Computed values

With LAK on r²SCAN geometries, we obtain for an O atom (bonded to 1 In and 3 Zn; 3.78 Å from the defect) at an O vacancy holding one H (charge +1; as H on metal; the missing O was bonded to 4 Zn; nearest metals Zn at 1.9 Å, Zn at 1.9 Å, Zn at 1.9 Å, Zn at 2.2 Å and Ga at 3.4 Å) in a-In–Ga–Zn–O with cation ratio In:Ga:Zn = 5:1:6 (remark: such values missed their lab check; a learned potential made the glass) a ¹⁷O NMR quadrupolar coupling parameter C_Q of -2.74 MHz.
Calculations on an O atom (bonded to 2 In and 2 Ga; 2.13 Å from the defect) at an O vacancy with one H 3.6 Å away (charge -1; as H on metal; the missing O was bonded to 1 In and 2 Ga; the metals nearest to the vacant site are In at 1.5 Å, Ga at 1.7 Å, In at 2.5 Å, Ga at 3.0 Å and Ga at 3.3 Å) in amorphous In-Ga oxide (In:Ga = 1:2) with r²SCAN (remark: such values missed their lab check; a learned potential made the glass; metals trap two of the electrons, and in HSE06 such forms are almost never as stable as charge +1) yield a ¹⁷O NMR quadrupolar coupling parameter C_Q of 1.29 MHz and an electric field gradient asymmetry parameter of 0.56.
With r²SCAN, we obtain for an O atom (bonded to 2 In and 1 Zn; 2.95 Å from the defect) at an O vacancy with one H 2.3 Å away (charge +1; as H on metal; the missing O was bonded to 1 In, 1 Ga and 2 Zn; the metals nearest to the vacant site are Ga at 2.0 Å, Zn at 2.2 Å, Zn at 2.4 Å, In at 3.0 Å and Ga at 3.1 Å) in amorphous form of InGaZnO₄ (remark: such values missed their lab check; a learned potential made the glass) a ¹⁷O NMR quadrupolar coupling parameter C_Q of 5.25 MHz and an electric field gradient asymmetry parameter of 0.86.
With r²SCAN, we obtain for an O atom (bonded to 2 In and 1 Ga; to 2 In and 2 Ga without the defect; 2.08 Å from the defect) at an O vacancy with one H 2.6 Å away (charge -1; as H on metal; the missing O was bonded to 2 In and 1 Ga; the metals nearest to the vacant site are In at 1.4 Å, In at 1.9 Å, Ga at 2.2 Å, In at 3.4 Å and In at 3.4 Å) in amorphous In-Ga-O with In:Ga = 2:1 (remark: such values missed their lab check; a learned potential made the glass; metals trap two of the electrons, and in HSE06 such forms are almost never as stable as charge +1) a ¹⁷O NMR quadrupolar coupling parameter C_Q of 4.51 MHz and an electric field gradient asymmetry parameter of 0.88.
Calculations on an O atom (neighbours Ga at 1.93 Å (which has 4 O), Ga at 1.93 Å (4 O), Zn at 1.99 Å (4 O), Zn at 2.20 Å (4 O); 2.36 Å from the defect) at an O vacancy (charge +2; the missing O was bonded to 1 In, 2 Ga and 1 Zn; nearest metals In at 2.2 Å, Ga at 2.3 Å, Ga at 2.3 Å, Zn at 2.4 Å and Ga at 3.2 Å) in a-In–Ga–Zn–O with cation ratio In:Ga:Zn = 1:2:1 with HSE06 on r²SCAN geometries (remark: such values missed their lab check; a learned potential made the glass; includes a lasting rearrangement of the glass; the sign means little, as η is near 1) yield a ¹⁷O NMR quadrupolar coupling parameter C_Q of 2.24 MHz and an electric field gradient asymmetry parameter of 0.88.
With LAK on r²SCAN geometries, we obtain for an O atom (bonded to 4 Zn; 3.08 Å from the defect) at interstitial H (charge -1; as a hydroxyl; nearest metals Zn at 2.4 Å, Zn at 2.7 Å, Zn at 2.7 Å, In at 2.8 Å and In at 2.9 Å) in amorphous In-Zn-O with In:Zn = 2:1 (remark: such values missed their lab check; a learned potential made the glass; it may ionize in a larger cell; metals trap two of the electrons, and in HSE06 such forms are almost never as stable as charge +1; includes a lasting rearrangement of the glass) a ¹⁷O NMR quadrupolar coupling parameter C_Q of -2.38 MHz.
Calculations on an O atom (neighbours Ga at 1.86 Å (which has 4 O), Zn at 1.92 Å (4 O), Zn at 2.05 Å (5 O); 2.64 Å from the defect) at an O vacancy with one H 2.7 Å away (charge -1; as H on metal; the missing O was bonded to 1 In, 1 Ga and 1 Zn; the metals nearest to the vacant site are Zn at 1.8 Å, In at 1.8 Å, In at 2.8 Å, In at 2.9 Å and Ga at 3.1 Å) in amorphous In-Ga-Zn oxide (In:Ga:Zn = 4:2:3) with r²SCAN (remark: such values missed their lab check; a learned potential made the glass; metals trap two of the electrons, and in HSE06 such forms are almost never as stable as charge +1; the sign means little, as η is near 1) yield a ¹⁷O NMR quadrupolar coupling parameter C_Q of 5.37 MHz and an electric field gradient asymmetry parameter of 0.89.
With LAK on r²SCAN geometries, we obtain for an O atom (bonded to 2 In and 1 Ga; 2.97 Å from the defect) at an O vacancy holding one H (charge -1; as H on metal; the missing O was bonded to 1 In, 1 Ga and 2 Zn; nearest metals Ga at 1.8 Å, Zn at 2.1 Å, In at 2.4 Å, Zn at 2.7 Å and Ga at 3.2 Å) in amorphous In-Ga-Zn oxide (In:Ga:Zn = 3:2:1) (remark: such values missed their lab check; a learned potential made the glass; it may ionize in a larger cell; metals trap two of the electrons, and in HSE06 such forms are almost never as stable as charge +1; the sign means little, as η is near 1) a ¹⁷O NMR quadrupolar coupling parameter C_Q of 4.18 MHz.
With r²SCAN, we obtain for an O atom (bonded to 3 Ga and 1 Zn at 1.87 to 2.23 Å) in amorphous Ga-Zn oxide (Ga:Zn = 5:1) (defect-free, quenched sample 7) (remark: such values missed their lab check; a learned potential made the glass) a ¹⁷O NMR quadrupolar coupling parameter C_Q of 3.32 MHz and an electric field gradient asymmetry parameter of 0.50.
Calculations on an O atom (bonded to 1 Ga and 3 Zn; 3.94 Å from the defect) at interstitial H (charge -1; as a hydroxyl; nearest metals Ga at 2.4 Å, Zn at 2.5 Å, Zn at 2.5 Å, Ga at 2.8 Å and Ga at 3.0 Å) in amorphous Ga-Zn oxide (Ga:Zn = 1:1) with r²SCAN (remark: such values missed their lab check; a learned potential made the glass; metals trap two of the electrons) yield a ¹⁷O NMR quadrupolar coupling parameter C_Q of -1.71 MHz and an electric field gradient asymmetry parameter of 0.26.
Calculations on an O atom (bonded to 1 In and 2 Ga; 3.01 Å from the defect) at interstitial H (charge -1; as a hydroxyl; nearest metals Ga at 2.1 Å, Ga at 2.3 Å, In at 2.4 Å, Zn at 2.7 Å and Zn at 3.2 Å) in a-In–Ga–Zn–O with cation ratio In:Ga:Zn = 2:3:1 with HSE06 on r²SCAN geometries (remark: such values missed their lab check; a learned potential made the glass; the structure isn't a minimum in HSE06; metals trap two of the electrons, and in HSE06 such forms are almost never as stable as charge +1) yield a ¹⁷O NMR quadrupolar coupling parameter C_Q of 6.17 MHz.
With HSE06 on r²SCAN geometries, we obtain for an O atom (bonded to 4 In; 2.73 Å from the defect) at an O vacancy holding two H (charge 0; as two H on metals; the missing O was bonded to 2 In and 2 Zn; nearest metals Zn at 2.0 Å, In at 2.1 Å, Zn at 2.5 Å, In at 2.7 Å and In at 3.4 Å) in amorphous In-Zn-O with In:Zn = 1:1 (remark: such values missed their lab check; a learned potential made the glass; the structure isn't a minimum in HSE06) a ¹⁷O NMR quadrupolar coupling parameter C_Q of -2.58 MHz.